Simulation summary

With HSE06, we obtain for a Ge dangling bond (backed by two Si and one Ge) with added OH near the interface of SiO2 on relaxed Si0.5Ge0.5(001) (0.5 Å into the Si0.5Ge0.5 from interface 2) (remark: one site in one model; the site was built around H, so may be tight; a lower structure may be missing; the passivant doesn't stay bonded at the defect; the defect moves or rebonds away from this site; its rebonding leaves an atom further out short of a bond; its depth differs with its charge; not checked against measurements) an OH binding energy (positive = bound) vs. the free radical, charge state -1 before and after of 2.31 eV.

With HSE06, we obtain for OH-containing Ge_3≡Ge dangling-bond site near the HfO2/Ge(001) interface (0.4 Å into the Ge from interface 1, the upper (001) face of Ge against HfO2) (remark: one site in one model; the site was built around H, so may be tight; a lower structure may be missing; the passivant also bonds to other atoms; includes a wider rearrangement of the stack; not checked against measurements) an OH binding energy (positive = bound) vs. the free radical, charge state 0 before and after of 3.31 eV, a binding energy (bound if positive) w.r.t. the free OH radical, p-type limit with EF at the VBM of Ge of 3.31 eV, an OH binding energy vs. the free radical, positive when bound, EF at Ge mid-gap of 3.05 eV and a passivation energy relative to a free OH radical (positive for binding), EF at the conduction-band edge of Ge of 2.72 eV.

With r2SCAN, we obtain for a Ge dangling bond (backed by two Si and one Ge) with added OH near the interface of SiO2 on relaxed Si0.25Ge0.75(001) (0.9 Å into the Si0.25Ge0.75 from interface 1) (remark: one site in one model; the site was built around H, so may be tight; a lower structure may be missing; not checked against measurements) an OH binding energy (positive = bound) vs. the free radical, charge state 0 before and after of 3.99 eV, a binding energy (positive if bound) relative to a free OH radical, Fermi level at the VBM of Si0.25Ge0.75 of 3.99 eV, an OH-radical binding energy, positive if bound, Fermi level at the gap center of Si0.25Ge0.75 of 3.77 eV and a binding energy (positive if bound) relative to a free OH radical, Fermi level at the CBM of Si0.25Ge0.75 of 3.53 eV.